First-principles data

H_i in a-In-Si-O (In:Si = 14:1) by HISS (remark: a learned potential made the glass; leaves out levels buried in the valence band) -> standard deviation among sites of the filled Kohn-Sham level of hydrogen, charge state -1 0.22 eV
H_i in a-In-Ta-O (In:Ta = 5:1) by DD-PBE0 (remark: a learned potential made the glass; leaves out levels buried in the valence band) -> standard deviation among sites of the filled Kohn-Sham level of hydrogen, charge state -1 0.21 eV
hydrogen interstitial defect in amorphous In-Ga-Sn oxide of metal composition In:Ga:Sn = 1:1:1 by r2SCAN (remark: a learned potential made the glass; probably too shallow; leaves out levels buried in the valence band) -> standard deviation among sites of the filled Kohn-Sham level of hydrogen, charge state -1 0.26 eV